AM05 predicts that a gallium-on-cobalt substitution in cubic Laves phase Co2Ti (dopant: Ga, 6.25%) has a DOS within ~0.4 eV of EF of 1.376 states/eV per atom.
DFT-PBEsol predicts that a lithium-on-zinc substitution in sodium zinc phosphide (NaZnP) in P63/mmc (site fraction 1/8) has a theoretical energy gap between occupied and unoccupied states of 0.000 eV.
MS0 gives TiZr3N4H4 in I4mm a photon energy at which the absorption coefficient reaches 10 μm⁻¹ of 2.493 eV, a reflectivity R(λ = 589 nm) of 30.65 %, a refractive index at 589 nm of 3.461, an optical extinction coefficient at a wavelength of 589 nm of 0.254, a refractive index at 193 nm of 2.524 and an optical extinction coefficient at a wavelength of 193 nm of 1.787.
DFT (r2SCAN) predicts that BaNi2P4 in I4/mmm has a volume per atom of 17.5 Å³ per atom.
HSE06+D3 predicts that TeS2 in C2 has a theoretical minimum vertical band gap of 2.768 eV and a direction-averaged hole mass mh (harmonic mean) of 0.714 mₑ.
hybrid DFT (HSE06) predicts that a neutral Pd-on-Cu antisite in LaPd8Cu4 in C2/m (26-atom cell, from the pure elements) (remark: doubtful: it includes the strain energy of another functional's geometry) has a formation energy of 0.35 eV.
DFT (r2SCAN) gives a (100)-oriented surface of ordered MgS0.5Se0.5 in Pmmn (slab thickness = 5.6 Å) a conduction band minimum below the vacuum level of 3.86 eV.
hybrid DFT (HSE06) gives a (010)-oriented surface of potassium calcium tin sulfide (K2CaSn2S4) in C2/m (slab thickness = 4.0 Å) a mean nearest-neighbour distance of 2.593 Å, a slab thickness between the outermost nuclei of 4.484 Å and a separation of the closest pair of atoms of 2.406 Å.
PBEsol+SOC predicts that a (110)-oriented surface of Ir-Co-Ga compound IrCo2Ga in F-43m (slab thickness = 4.1 Å) has a net magnetization of 0.96 μB/atom.
rVV10 predicts that a sheet of Nb2CSSe in P3m1 (2 layers) has a cleavage energy of 0.55 J m⁻².
DFT-PBEsol predicts that hafnium vanadium gallium nitride (HfVGaN) in P-3m1 has a DOS within ~0.4 eV of EF of 0.533 states/eV per atom.
hybrid DFT (HSE06) predicts that a neutral vacancy on the silicon sublattice (site 3 of 6) in SnSi6CGe6 in P1 (relative to the pure elements, supercell of 28 atoms) (remark: doubtful: it includes the strain energy of another functional's geometry) has a formation energy of 1.69 eV.
DFT (r2SCAN) predicts that MgNbOsGa in F-43m has an a of 6.272 Å.
r2SCAN+SOC gives a (11-20)-oriented surface of barium strontium platinum germanide (BaSrPtGe) in R3m (slab thickness = 11.0 Å) a DOS within ~0.2 eV of EF of 0.796 states/eV per atom.
DFT (r2SCAN) predicts that a (100)-oriented surface of GaBaSbF in P4/nmm (slab thickness = 9.6 Å) has a conduction band minimum below the vacuum level of 3.07 eV.
r2SCAN+rVV10 gives the (10-10) surface of Ni6Cu3Sn2Sb in P-3m1 (10.8 Å film) a specific surface energy of 1.75 J m⁻².
DFT (r2SCAN) gives Ge substituting for Ga in Hf3Ta2Ga3 in P63/mcm (1 in 12) an a of 7.877 Å, a lattice parameter c of 5.429 Å, an avg. dopant–NN distance (11 neighbors) of 2.875 Å and a change in average atomic volume of -0.118 %.
DFT (r2SCAN) predicts that In substituting for Mg in karrooite (MgTi2O5) in Cmcm (1 in 6) (remark: doubtful) has a substitution energy of 3.89 eV.
mTASK gives Ta3NbW4 in Pmmm a DOS within ~0.4 eV of EF of 0.687 states/eV per atom.
hybrid DFT (HSE06) predicts that PtNiGe2 in P21/m (remark: doubtful: it includes the strain energy of another functional's geometry) has a formation energy per atom of -0.48 eV atom⁻¹.
hybrid DFT (HSE06) predicts that an iron-on-copper substitution in Mg-Cu-In compound MgCu4In in F-43m (site fraction 1/16) has a DOS within ~0.4 eV of EF of 0.346 states/eV per atom, a spin polarization P close to the Fermi level of -1.83 %, a cell spin magnetic moment of 2.629 Bohr magnetons and a maximum local spin moment of 3.089 Bohr magnetons.
PET-OMAD-S (machine-learned potential) gives a neutral Ga vacancy (site 3 of 3) in In3Ga3As4Sb2 in Pm (24-atom cell, from the pure elements) a formation energy of 1.78 eV.
DFT (r2SCAN) predicts that the (010) surface of LaYO4 in Cm (5.9 Å film) has a conduction band minimum below the vacuum level of 0.98 eV.
DFT-PBEsol gives Heusler SnRu2Mn (remark: not the ground state) a formation energy per atom of -0.08 eV atom⁻¹.
HISS gives a silicon-on-antimony substitution (site 1 of 2) in francium rubidium antimonide (FrRbSb3) in Fmmm (site fraction 1/18) a theoretical largest Eg near the Fermi energy of 0.278 eV, a theoretical energy gap between occupied and unoccupied states of 0.242 eV and a maximum local spin moment of 0.189 Bohr magnetons.
SevenNet-0 (machine-learned potential) predicts that hafnium titanium chromium silicide (HfTi3Cr2Si4) in Amm2 has a volume per atom of 14.8 Å³ per atom.
hybrid DFT (HSE06) gives Pb4SnSe4Te in Cm an a of 7.602 Å, a b lattice parameter of 4.389 Å, a lattice parameter c of 18.11 Å, a density of 7.724 g/cc, a mean nearest-neighbour distance of 3.078 Å and a cell angle beta (conventional cell) of 98.05 deg.
DFT-PBEsol predicts that WTeO6 in R-3 has an optical transition energy (median) of 4.749 eV and a ΔE_mix vs. R-3c TeO3 and R-3c WO3 of 10.52 meV per atom.
TASK gives WMoCr4S4Se8 in Cm a maximum local spin moment of 2.887 Bohr magnetons.
hybrid DFT (HSE06) predicts that the Ti-V-Pd compound Ti5VPd3 in Fmm2 (remark: doubtful: it includes the strain energy of another functional's geometry) has a ΔE_mix vs. I4/mmm Ti2Pd and I4/mmm V2Pd of 6.190 meV per atom.
DD-r2SCANH gives Lu substituting for Nb in fergusonite YNbO4 in C2/c (1 in 4) a theoretical largest Eg near the Fermi energy of 2.888 eV, a theoretical energy gap between occupied and unoccupied states of 2.834 eV, a cell spin magnetic moment of 2 Bohr magnetons and a maximum local spin moment of 0.618 Bohr magnetons. In experiments on undoped YNbO4 (C2/c), the optical gap is 4.1 eV (absorbance spectrum).
r2SCAN+rVV10 predicts that the Fe-Rh-Ni compound FeRhNi2 in P4/mmm has a DOS within ~0.4 eV of EF of 0.613 states/eV per atom, a spin polarization P close to the Fermi level of -31.35 % and a maximum local spin moment of 3.282 Bohr magnetons.